Calculations on the etch step *Al + *OH + HCl(g) → *Al-Cl + H2O(g) (HCl turning OH into H2O) on OH/H2O-terminated AlN(0001) (3:1 ratio, all topmost Al sites occupied) (1.00 nm² cell) with RPBE//r2SCAN+rVV10 (remark: not checked against measurements; a higher saddle may lie on the way; includes a rearrangement after desorption; other bonds change too; the polar slab has an unscreened field; the saddle covers only a later part of the step; the saddle may be that of another motion; the surface is metastable, as it has a lower form) yield an overall energy barrier (largest increase from any state to a subsequent one, including desorption) of 0.83 eV.
Calculations on Si on W's site in amorphous Ru46W28N26 (mean over sites) with RPBE on r2SCAN geometries (remark: not checked against measurements; a learned potential made the glass; only 2 sites gave a value) yield a formation energy of the substitutional atom, bulk Si and W references of 0.35 eV.
Calculations on the aqueous conversion of [Ge(H3SiO4)2(OH)3]⁻ (trigonal bipyramidal, singlet, ligand bound by 2 O, protonated at O ×6) to [GeO(H3SiO4)2(OH)]⁻ (tetrahedral, singlet, ligand bound by 2 O, protonated at O ×6) (balanced by liquid water; ligand, in any protonation state: silicate) with LC-ωPBE-D3(BJ)/SMD//B3LYP-D4 with no outer waters (remark: not checked against measurements) yield a standard ΔG at 25 °C of 6.9 kJ/mol.
Calculations on an O atom (bonded to 2 In and 2 Zn; 3.28 Å from the defect) at an O vacancy (charge 0; the missing O was bonded to 2 In and 2 Zn; nearest metals Zn at 1.7 Å, In at 1.9 Å, In at 2.3 Å, Zn at 2.3 Å and Zn at 2.9 Å) in amorphous indium-zinc oxide (1:5 In:Zn) with r²SCAN (remark: such values missed their lab check; a learned potential made the glass; it may ionize in a larger cell) yield a ¹⁷O quadrupole coupling C_Q (eQV_zz/h) of -2.79 MHz and a ηQ of 0.35.